Simulation summary

Formula; Symmetry; Case; Method; Result
Sc2SeS2; Immm; Se 3d5/2 core level; hybrid DFT (HSE06); binding energy with respect to the top of the valence band 51.88 eV
chalcopyrite CuBS2; -; inner-shell 2p3/2 electrons of S atoms; hybrid DFT (HSE06); binding energy with respect to the top of the valence band 162.00 eV
orthorhombic TiGd2O5; -; inner-shell 2p electrons of Ti atoms, reference: titanium, in space group 194; DFT (r2SCAN); "binding energy with respect to the top of the valence band 454.95 eV; core-level shift (CLS) 1.15 eV; initial-state shift -0.91 eV; final-state contribution to the core-level shift 2.06 eV"
Ta4SrO11; #182; inner-shell 4f electrons of Ta atoms, reference: tantalum, in space group 229; DFT (r2SCAN); "binding energy with respect to the top of the valence band 23.52 eV; core-level shift (CLS) 1.92 eV; initial-state shift 0.17 eV; final-state contribution to the core-level shift 1.75 eV"
Al4BaO7; #62; inner-shell 1s electrons of O atoms, reference: IrO2, in space group 136; DFT (r2SCAN); "binding energy with respect to the top of the valence band 528.52 eV; core-level shift (CLS) -1.48 eV; initial-state shift -4.21 eV; final-state contribution to the core-level shift 2.73 eV"
rhombohedral YOF; -; inner-shell 1s electrons of O atoms, reference: IrO2, in space group 136; DFT (r2SCAN); "binding energy with respect to the top of the valence band 527.36 eV; core-level shift (CLS) -2.64 eV; initial-state shift -4.53 eV; final-state contribution to the core-level shift 1.89 eV"
PdSr4O6; #167; inner-shell 1s electrons of O atoms, reference: IrO2, in space group 136; DFT (r2SCAN); "binding energy with respect to the top of the valence band 527.92 eV; core-level shift (CLS) -2.08 eV; initial-state shift -3.12 eV; final-state contribution to the core-level shift 1.04 eV"
gamma-Ca2SiO4; -; inner-shell 1s electrons of O atoms, reference: IrO2, in space group 136; DFT (r2SCAN); "binding energy with respect to the top of the valence band 528.40 eV; core-level shift (CLS) -1.60 eV; initial-state shift -4.15 eV; final-state contribution to the core-level shift 2.56 eV"